First-principles data

rVV10 run on C6H11NO2 [Pna2_1, No. 33] (remark: doubtful) finished: hole conductivity effective mass (directional harmonic mean) = 2.260 m_0
DFT-PBEsol run on ordered InP0.5As0.5 [R-3m, No. 166] (remark: doubtful: the gap is so narrow that the bands may be crossed or inverted) finished: calculated Eg = 0.12 eV
DFT-r2SCAN run on ZnPb2SnTe4 [P2/m] finished: heat of formation = -0.34 eV/atom
PET-OMat-S (machine-learned potential) run on BaSi7P10 [P1, No. 1], -1.6% biaxial strain parallel to (001) finished: V/N = 20.3 Å3/atom
DFT (LDA) run on C26H16O2 [P21/c], +3% biaxial strain in the (010) plane finished: calculated min. direct gap = 1.894 eV
DFT-PBEsol run on Mo4CoGaS8 [F-43m, No. 216] finished: density ρ = 5.418 g cm⁻³, average nearest-neighbor distance = 2.217 angstrom, unit-cell parameter a = 9.805 angstrom, average Mo-site bond length (6 nearest neighbors) = 2.455 angstrom
DFT-r2SCAN run on Sn3Ge2 [Imm2], -1.5% uniaxial strain along [001] finished: calculated Eg = 0.00 eV
DFT-r2SCAN run on SnTe2 [Pnnm, No. 58] (remark: doubtful: it includes the strain energy of another functional's geometry) finished: heat of formation = -0.07 eV/atom